compound; symmetry; functional; result
Y3Pd4Zn4; Immm; DFT (r2SCAN); "imaginary part of the dielectric constant due to interband transitions at 0.5 eV 113; imaginary part of the dielectric constant due to interband transitions at 0.75 eV 82; imaginary part of the dielectric constant due to interband transitions at 1 eV 45; imaginary part of the dielectric constant due to interband transitions at 1.25 eV 34; imaginary part of the dielectric constant due to interband transitions at 1.5 eV 25; imaginary part of the dielectric constant due to interband transitions at 2 eV 14"
RuRh2Pt2; Immm, No. 71; DFT (r2SCAN); "imaginary part of the dielectric constant due to interband transitions at 3 eV 14; imaginary part of the dielectric constant due to interband transitions at 5 eV 4.2"
IrGe; P63/mmc; DFT (r2SCAN); "imaginary part of the dielectric constant due to interband transitions at 3 eV 8.5; imaginary part of the dielectric constant due to interband transitions at 5 eV 9.8"
Sc3Pd2PtIn3; P-62m, No. 189; DFT (r2SCAN); "imaginary part of the dielectric constant due to interband transitions at 3 eV 13; imaginary part of the dielectric constant due to interband transitions at 5 eV 8.8"
Cu8Au4In; Pmm2, No. 25; DFT (r2SCAN); "imaginary part of the dielectric constant due to interband transitions at 3 eV 7.8; imaginary part of the dielectric constant due to interband transitions at 5 eV 5.0"
HfPdPtAu; I-4m2, No. 119; DFT (r2SCAN); "imaginary part of the dielectric constant due to interband transitions at 3 eV 19; imaginary part of the dielectric constant due to interband transitions at 5 eV 13"
Co2AsTe2; P6_3/mmc, No. 194; r2SCAN+rVV10; "imaginary part of the dielectric constant due to interband transitions at 3 eV 14; imaginary part of the dielectric constant due to interband transitions at 5 eV 8.9"
Sr2PtCu3Ga4; P-4m2; DFT (r2SCAN); "imaginary part of the dielectric constant due to interband transitions at 0.5 eV 81; imaginary part of the dielectric constant due to interband transitions at 0.75 eV 57; imaginary part of the dielectric constant due to interband transitions at 1 eV 37; imaginary part of the dielectric constant due to interband transitions at 1.25 eV 27; imaginary part of the dielectric constant due to interband transitions at 1.5 eV 21; imaginary part of the dielectric constant due to interband transitions at 2 eV 12"